Computed values

| formula | symmetry | system | method | remark | result | lab value |
|---|---|---|---|---|---|---|
| rock-salt ZrN | - | +1.6% biaxial strain in the (001) plane | DFT (PBEsol) | - | lowest optical phonon at the zone centre (negative if imaginary) 456.2 cm⁻¹ | - |
| monoclinic Al1 Ga1 O6 Sc2 | Cm, no. 8 | - | SevenNet-l3i5 (machine-learned potential) | - | lowest optical phonon at the zone centre (negative if imaginary) 100.0 cm⁻¹ | - |
| tetragonal Cu1 Ga1 Se6 Ti2 | P4/mmm, no. 123 | - | MACE-MPA-0 (machine-learned potential) | - | lowest optical phonon at the zone centre (negative if imaginary) -107.8 cm⁻¹ | - |
| hexagonal-diamond Ge | - | -0.75% biaxial strain in the (0001) plane | GFN1-xTB (tight binding) | - | lowest optical phonon at the zone centre (negative if imaginary) 47.20 cm⁻¹ | - |
| HfZrSe4 | I-4m2 | at 4.5 GPa | DFT (PBE) | - | lowest optical phonon at the zone centre (negative if imaginary) 47.89 cm⁻¹ | - |
| Ge2Si | I-4m2 | +1% biaxial strain in the (110) plane | r2SCAN meta-GGA | - | lowest optical phonon at the zone centre (negative if imaginary) 84.51 cm⁻¹ | - |
| cubic Al2 Co1 Pt1 | Fm-3m, no. 225 | - | SevenNet-0 (machine-learned potential) | - | lowest optical phonon at the zone centre (negative if imaginary) 65.42 cm⁻¹ | - |
| orthorhombic Ge3 S1 Se2 | Immm, no. 71 | - | PET-MAD-S 1.6 (machine-learned potential) | - | lowest optical phonon at the zone centre (negative if imaginary) -141.8 cm⁻¹ | - |
| MgSiO3 | C2/m | +2.25% uniaxial strain along [010], other dimensions held | DFT (PBE) | - | lowest optical phonon at the zone centre (negative if imaginary) 143.8 cm⁻¹ | - |
| ScZnAlO4 | R3m | - | DFT (PBEsol) | - | lowest optical phonon at the zone centre (negative if imaginary) 92.50 cm⁻¹ | - |
| In2GaN3 | Imm2 | - | DFT (PBEsol) | - | lowest optical phonon at the zone centre (negative if imaginary) 103.5 cm⁻¹ | - |
| monoclinic Bi1 Cl8 Nb1 | C2/m, no. 12 | - | PBE+D3(BJ) | - | lowest optical phonon at the zone centre (negative if imaginary) 36.19 cm⁻¹ | - |
| tetragonal ordered In0.5Ga0.5S | P4/mmm, no. 123 | - | MACE-MPA-0 (machine-learned potential) | - | lowest optical phonon at the zone centre (negative if imaginary) -59.45 cm⁻¹ | - |
| Al1 N1 | - | +1.6% uniaxial strain along [0001] | PET-OMat-S (machine-learned potential) | - | lowest optical phonon at the zone centre (negative if imaginary) 234.0 cm⁻¹ | - |
| orthorhombic Al2 Co1 Ni2 Ti1 | Amm2, no. 38 | - | EAM (force field) | doubtful: it relaxed to a cell whose proportions differ from the given one's by over 8% | lowest optical phonon at the zone centre (negative if imaginary) 148.1 cm⁻¹ | - |
| CuGaS2 | P3m1 | - | PET-OMAD-S (machine-learned potential) | - | lowest optical phonon at the zone centre (negative if imaginary) 57.46 cm⁻¹ | - |
| CuPt-ordered InGaSb2 | R3m | +2% biaxial strain in the (0001) plane, other dimensions held | DFT-LDA | - | lowest optical phonon at the zone centre (negative if imaginary) 37.18 cm⁻¹ | - |
| cubic Bi1 Co2 Ti1 | Fm-3m, no. 225 | - | r2SCAN meta-GGA | - | lowest optical phonon at the zone centre (negative if imaginary) -96.50 cm⁻¹ | - |
| monoclinic Al1 Cu1 Mo2 S8 | P2, no. 3 | - | PET-MAD-S 1.6 (machine-learned potential) | - | lowest optical phonon at the zone centre (negative if imaginary) 60.91 cm⁻¹ | - |
| alpha-LiAlO2 | - | -1% biaxial strain in the (0001) plane | DFT (PBE) | - | lowest optical phonon at the zone centre (negative if imaginary) 245.0 cm⁻¹ | - |
| trigonal ordered In0.5Ga0.5As | P3m1, no. 156 | - | PET-MAD-S 1.6 (machine-learned potential) | - | lowest optical phonon at the zone centre (negative if imaginary) 54.09 cm⁻¹ | - |
| zinc-blende AlP | F-43m, no. 216 | +2.25% shear strain between [110] and [001] | r2SCAN meta-GGA | - | lowest optical phonon at the zone centre (negative if imaginary) 435.8 cm⁻¹ | - |
| anatase-type SnO2 | - | - | DFT (PBEsol) | - | lowest optical phonon at the zone centre (negative if imaginary) 145.9 cm⁻¹; mean electronic relative permittivity 4.188; long-wavelength refractive index (mean over directions) 2.047 | SnO2 (rutile, P42/mnm): electronic permittivity = 4, refractive index = 2 (approximate) |
| tetragonal ordered Ge0.75Si0.25 | P-4m2, no. 115 | -1% uniaxial strain along [001] | r2SCAN meta-GGA | - | lowest optical phonon at the zone centre (negative if imaginary) 93.97 cm⁻¹ | - |